- oxygen vacancy (V_O) close to the interface between amorphous La2O3 and amorphous HfO2, distance to interface 1 = 1.3 Å, in a-HfO2, neighbors 3 × Hf, 1 × La, E_F − E_VBM(a-La2O3) = 0, μ from the O2 molecule: r²SCAN (remark: one site in one model; not converged with the cell's size; not checked against measurements) formation energy (charge -2) 13.72 eV
- H diffusion along the Σ5 (001) twist grain boundary in fcc Cu: r²SCAN (remark: this method missed its lab check) migration barrier of the interstitial H (along [310]) 0.26 eV, migration barrier of the interstitial H (along [-130]) 0.26 eV
- cubic diamond (C), S_{C}–B_{C} complex, charge 0, spin 1/2, about Cs symmetry, nucleus: C with 4 C at 1.53 to 1.56 Å, 2.47 Å from the atom with the most spin, mean of 2 alike: r2SCAN on HSE06 geometries net spin on the atom (in its Voronoi cell) 0.021 electrons
- gas-phase reaction RuBr3 + SiH4 → RuHBr2 + SiH3Br: CCSD(T)//PBE0-D3(BJ) (remark: not checked against measurements; the program warned about an electronic state) reaction enthalpy at 298 K -40.4 kJ/mol
- In-Ga-Zn oxide (amorphous, 1:3:2 metal atomic ratio), O atom (bonded to 1 In and 2 Ga; 3.04 Å from the defect) at an O vacancy holding one H (charge +1; as H on metal; the missing O was bonded to 2 In and 1 Ga; nearest metals In at 1.9 Å, In at 2.1 Å, Ga at 2.8 Å, Zn at 3.3 Å and Ga at 3.4 Å): r²SCAN (remark: such values missed their lab check; a learned potential made the glass) quadrupole coupling C_Q of ¹⁷O 5.73 MHz, field-gradient asymmetry η 0.36
- GaN (10-10) slab with every top Ga bonded to one OH and every top N to one H, plus 6.1 adsorbed HCl per nm², periodic surface cell, 0.99 nm² in area: r2SCAN+rVV10 (remark: a rebuilt layer, which a real surface needn't reach) mean Bader charge before the modification (lifted surface Ga bonded to 2 Cl of the added atoms) 1.75 e, mean Bader charge after the modification (lifted surface Ga bonded to 2 Cl of the added atoms) 1.82 e
- a-GaZnO (Ga:Zn = 2:1), O atom (bonded to 3 Ga; 3.65 Å from the defect) at interstitial H (charge -1; as H on metal; nearest metals Ga at 1.7 Å, Zn at 1.8 Å, Ga at 2.2 Å, Zn at 3.0 Å and Ga at 3.1 Å): LAK on r2SCAN geometries (remark: such values missed their lab check; a learned potential made the glass; usually not the lowest form at this charge; the sign means little, as η is near 1) quadrupole coupling C_Q of ¹⁷O -3.79 MHz
- 4H-SiC (space group P63mc), Ga_{Si}–Ga_{Si} complex, 4H phase, q = 0, Si lattice site with 4 Si–C distances of 1.89–1.90 Å: r²SCAN (remark: the ground state's spin is unsure) Bader charge of Si (one atom 4.0 Å from the defect's centre) 2.77 e, Bader charge of Si (mean over 2 atoms 4.1 Å from the defect's centre) 2.77 e, Bader charge of Si (one atom 4.6 Å from the defect's centre) 2.76 e
- reaction Ru(CH3)Cp(CO)2* + O* → Ru(cyclo[CCHCHCHCH])(CH3)(CO)2* + OH* on Ru(0001) precovered with 10.1 O per nm², slab area 1.59 × 10⁻¹⁴ cm² per cell: rev-vdW-DF2 (remark: this method missed its lab check on clean surfaces' barriers; the clean surface's cell may differ in width; it binds differently on the clean surface) energy of the transition state less that on the clean surface, both relative to the gas 2.52 eV
- wurtzite AlN (space group P63mc), v_{Al}–Sc_{Al} complex, overall spin moment 2 μB when the defect charge is -1, 1 μB when it is -2: DD-r2SCAN transition level above valence band (-1/-2) 2.96 eV, transition level below conduction band (-1/-2) 3.69 eV
- In-Ga-Zn oxide (amorphous, 4:1:1 metal atomic ratio), O atom (bonded to 2 In and 1 Zn at 1.96 to 2.05 Å), pristine, quenched model 5: LAK on r2SCAN geometries (remark: such values missed their lab check; a learned potential made the glass) quadrupole coupling C_Q of ¹⁷O 4.43 MHz
- cubic BAs, Ge_{B}, overall spin moment 0 μB when the defect charge is +1, 1 μB when it is 0: r²SCAN (remark: one charge would lose its carrier to a band; such energies were too low in their lab check) vertical emission energy if radiative (hole capture at charge 0) 1.37 eV
- gaseous Rh(CO)(PF3), name: carbonyl(trifluorophosphine)rhodium: G0W0@ωB97X-D3(BJ)//ωB97X-D3(BJ) (remark: not checked against measurements) binding energy of occupied level 1 (counted from the highest, with levels of like energy grouped) 8.1 eV, binding energy of occupied level 2 (counted from the highest, with levels of like energy grouped) 8.5 eV, binding energy of occupied level 3 (counted from the highest, with levels of like energy grouped) 9.1 eV, binding energy of occupied level 4 (counted from the highest, with levels of like energy grouped) 9.5 eV, binding energy of occupied level 5 (counted from the highest, with levels of like energy grouped) 10.1 eV, binding energy of occupied level 6 (counted from the highest, with levels of like energy grouped) 10.3 eV
- a shorted capacitor of wurtzite GaN (0001) between VO2-ended SrVO3(001) electrodes, 8 cation planes thick, cubic perovskite SrVO3 strained to fit the film, abrupt single-domain model: r2SCAN+rVV10 (remark: the same calculation in HSE06 missed its lab check; an electrode reconstructed; sensitive to spin; a band edge is near the Fermi level in r2SCAN+rVV10, so carriers may spill into the film; in GaN, electron barriers came out too high and hole barriers too low) electron barrier (interface that the polarization points away from) 1.47 eV, electron barrier (interface that the polarization points toward) -0.11 eV, hole barrier (interface that the polarization points away from) 0.86 eV, hole barrier (interface that the polarization points toward) 2.44 eV
- amorphous In2O3, O atom (bonded to 3 In; 3.53 Å from the defect) at interstitial H (charge -1; as H on metal; nearest metals In at 1.9 Å, In at 2.0 Å, In at 2.8 Å, In at 3.0 Å and In at 3.3 Å): HSE06 on r2SCAN geometries (remark: such values missed their lab check; a learned potential made the glass; usually not the lowest form at this charge) quadrupole coupling C_Q of ¹⁷O 5.35 MHz
- anatase TiO2 (space group I41/amd), Ni_{Ti}, charge +1, spin 1/2, about Cs symmetry, nucleus: Ni with 6 O at 1.84 to 1.88 Å, part of the defect, 1.84 Å from the atom with the most spin: HSE (remark: not checked against measurements; a lower, rearranged state exists) quadrupole coupling eQVzz/h of ⁶¹Ni -11.3 MHz, field-gradient asymmetry η 0.15
- In_Hf near the a-HfO2/a-InGaZn4O7 interface, d = 2.6 Å from interface 1 into a-HfO2, local coordination 7 × O: r²SCAN (remark: one site in one model; shallow levels aren't counted; includes a wider rearrangement of the stack) stable charge with the Fermi level at the VBM of amorphous InGaZn4O7 1 e, stable charge with the Fermi level at the CBM of amorphous InGaZn4O7 -1 e
- monoclinic ZrO2, Rh_{Zr}, charge -2, spin 1/2, about C1 symmetry, nucleus: O with 3 Zr at 2.11 to 2.23 Å and 1 Rh at 2.19 Å, 2.19 Å from the atom with the most spin: HSE (remark: this charge is never the stable one) isotropic ¹⁷O hyperfine coupling a -21.0 MHz, axial ¹⁷O hyperfine coupling b (A∥ = a + 2b) -2.31 MHz, quadrupole coupling eQVzz/h of ¹⁷O -2.38 MHz, field-gradient asymmetry η 0.17, net spin on the atom (in its Voronoi cell) 0.015 electrons, net s spin on the atom (in its PAW sphere) 0.002 electrons
- HfO2 (space group Pca21), v_{O}–Zr_{Hf} complex, charge +1, spin 1/2, on the O site with 3 Hf at a mean 2.10 Å, about C1 symmetry, nucleus: O with 2 Hf at 2.05 to 2.15 Å and 1 Zr at 2.12 Å, 2.12 Å from the atom with the most spin: HSE (remark: the electron may be partly the host's own) principal ¹⁷O hyperfine value (smallest in size) -5.56 MHz, principal ¹⁷O hyperfine value (middle in size) -5.74 MHz, principal ¹⁷O hyperfine value (largest in size) -15.8 MHz, core-polarization part of the isotropic ¹⁷O hyperfine coupling 2.40 MHz
- In-Ga-Zn oxide (amorphous, 1:2:1 metal atomic ratio), Ga atom (bonded to 5 O; 2.38 Å from the defect) at interstitial H (charge +1; as a hydroxyl; nearest metals Ga at 2.4 Å, Zn at 2.6 Å, Ga at 2.7 Å, Ga at 3.3 Å and In at 3.4 Å): HSE06 on r2SCAN geometries (remark: such values missed their lab check; a learned potential made the glass) quadrupole coupling C_Q of ⁷¹Ga -12.2 MHz
- otherwise clean Si0.5Ge0.5(001)-2×1 with its in-plane lattice constant fixed to that of Si (strain −2.0%), reaction OH* → O* + H* (decomposition of an adsorbed fragment; the group's H moves to a surface Si atom that is two bonds from its site, and its O atom bonds to a surface Ge atom that is bonded to its site) at the two atoms of one dimer (Si-OH and Si-H), slab model with a 2.36 nm² lateral cell: RPBE//r2SCAN+rVV10 (remark: not checked against measurements; one random arrangement of the alloy) reaction energy 0.41 eV, reaction energy (to the product, at the best site found) -0.43 eV
- the reaction Al(dmap)Cl* → AlCl* + dmap* on Al-terminated NiAl(100), dmap: 1-dimethylamino-2-propoxide: rev-vdW-DF2 (remark: this method puts whole depositions too far uphill) reaction energy (each species adsorbed separately) -0.18 eV
- bulk LaCl3 (space group P63/m), etch reaction LaCl3(s) + iPrOH(g) → LaCl2(OiPr)(g) + HCl(g): r2SCAN+rVV10 overall reaction energy per atom removed 3.91 eV
- (01-12) surface of InF3, ligand transfer F* + HBr → Br* + HF, which hands Br to a top In atom (originally bonded to 6 F), periodic surface cell, 1.17 nm² in area: r2SCAN+rVV10 Bader charge of the reacting F atom at the transition state -0.75 e, Bader charge of the reacting H atom at the transition state 0.29 e, Bader charge of the reacting Br atom at the transition state -0.21 e